We ran r2SCAN+rVV10 on Sb2OS2 in C2/m, #12 and found that its ∂Eg/∂p is -78.2 meV/GPa, its theoretical volumetric deformation potential of the energy gap is 2.18 eV, its theoretical dE_g^dir/d ln V is 2.19 eV and its K is 27.8 GPa.
We ran DFT (r2SCAN) on CuRb2Cl2F4 in I4/mmm, #139 and found that its n(F 2p) per atom summed over filled states is 5.7 and its DOS-weighted average of E − E_VBM over occupied F 2p states is -2.66 eV.
We ran DFT (r2SCAN) on YbO in Fm-3m, #225 and found that its unscreened intraband plasma energy is 1.13 eV, its lowest plasmon energy is 14.35 eV, its solar absorptance of an opaque sample is 61 %, its luminous transmittance of a 10 nm thick film is 58 % and its mean imaginary part of the interband dielectric function from 800 to 2500 nm is 18.
When ReCs2I4Br2 in C2/m, #12 is calculated with hybrid DFT (HSE06), the theoretical direct band gap is 2.27 eV.